## gas-phase CH₃CH₂I oxidative addition to Rh(Me-amd)(CO) (product Rh(Me-amd)(C₂H₅)I(CO)), Me-amd: N,N'-dimethylacetamidinate
ωB97M-V//ωB97X-D3(BJ) results
remark: this method missed its lab check on transition metals' reaction enthalpies
enthalpy of reaction at 298 K: -169.9 kJ/mol
Gibbs free energy of reaction at 100 °C and 1 bar: -99.6 kJ/mol
Gibbs free energy of reaction at 200 °C and 1 bar: -80.0 kJ/mol
Gibbs free energy of reaction at 300 °C and 1 bar: -60.4 kJ/mol
Gibbs free energy of reaction at 400 °C and 1 bar: -40.9 kJ/mol

## gas-phase conversion of PtCl₂(CO)₂ to Pt(CH₃CH₂O)Cl(CO)₂ via protonolysis by CH₃CH₂OH with release of HCl
ωB97M-V//ωB97X-D3(BJ) results
remark: this method missed its lab check on transition metals' reaction enthalpies
enthalpy of reaction at 298 K: 74.0 kJ/mol
Gibbs free energy of reaction at 100 °C and 1 bar: 83.0 kJ/mol
Gibbs free energy of reaction at 200 °C and 1 bar: 85.7 kJ/mol
Gibbs free energy of reaction at 300 °C and 1 bar: 88.4 kJ/mol
Gibbs free energy of reaction at 400 °C and 1 bar: 91.0 kJ/mol

## gas-phase oxidative addition RhCp + HF → RhHCpF
CCSD(T)//ωB97X-D3(BJ) results
remark: the same calculation in ωB97M-V missed its lab check on transition metals' reaction enthalpies
enthalpy of reaction at 298 K: -123.2 kJ/mol

## gas-phase conversion of RhCl₃ to Rh(PH₂)Cl₂ via protonolysis by PH₃ with release of HCl
CCSD(T)//ωB97X-D3(BJ) results
remark: the same calculation in ωB97M-V missed its lab check on transition metals' reaction enthalpies; a ground state's spin is unsure; a large T1 diagnostic
enthalpy of reaction at 298 K: -78.5 kJ/mol

## gas-phase reaction MoO2Br2 + Si(NH2)(OSiH3)3 → MoO(OSi(OSiH3)3)(NH2)Br2, second reactant: a molecular model of an amino group on oxide; surface modeled: silicon oxynitride
ωB97M-V//ωB97X-D3(BJ) results
remark: not checked against measurements; the new group bends back onto the metal, which a surface may not allow
enthalpy of reaction at 298 K: -50.8 kJ/mol
Gibbs free energy of reaction at 100 °C and 1 bar: 32.4 kJ/mol
Gibbs free energy of reaction at 200 °C and 1 bar: 54.5 kJ/mol
Gibbs free energy of reaction at 300 °C and 1 bar: 76.3 kJ/mol
Gibbs free energy of reaction at 400 °C and 1 bar: 97.8 kJ/mol

## the gas-phase insertion SiHCl3 + SiHCl → SiH2ClSiCl3
PW6B95-D3(BJ)//ωB97X-D3(BJ) results
enthalpy of reaction at 298 K: -186.1 kJ/mol

## the gas-phase protolysis NbH3Cp2 + HCOOH → NbH2(HCOO)Cp2 + H2
PBE0-D3(BJ)//ωB97X-D3(BJ) results
remark: the same calculation in ωB97M-V missed its lab check on transition metals' reaction enthalpies
enthalpy of reaction at 298 K: -34.0 kJ/mol

## gas-phase reaction between HfCl₄ and SiHCl yielding the insertion product Hf(SiHCl₂)Cl₃
PBE0-D3(BJ)//ωB97X-D3(BJ) results
remark: the same calculation in ωB97M-V missed its lab check on transition metals' reaction enthalpies; the bond is only partly broken in the product
enthalpy of reaction at 298 K: -102.7 kJ/mol

## metathesis reaction SnH₂(CH₃)₂ + SiH₄ → SnH₃(CH₃) + SiH₃CH₃ in the gas phase
r2SCAN-D4//ωB97X-D3(BJ) results
remark: not checked against measurements
enthalpy of reaction at 298 K: -19.5 kJ/mol

## gas-phase reaction SiH₃N(CH₃)₂ + CH₃CH₂OH → SiH₂(N(CH₃)₂)(OCH₂CH₃) + H₂
r2SCAN-D4//ωB97X-D3(BJ) results
enthalpy of reaction at 298 K: -108.9 kJ/mol

## metathesis reaction SnH₂(CH₃)₂ + AlH₃ → SnH₃(CH₃) + AlH₂(CH₃) in the gas phase
CCSD(T)//ωB97X-D3(BJ) results
remark: not checked against measurements
enthalpy of reaction at 298 K: -15.3 kJ/mol

## metathesis reaction MoI₄ + Zn(C₂H₅)₂ → Mo(C₂H₅)I₃ + Zn(C₂H₅)I in the gas phase
PBE0-D3(BJ)//ωB97X-D3(BJ) results
remark: not checked against measurements
enthalpy of reaction at 298 K: -64.7 kJ/mol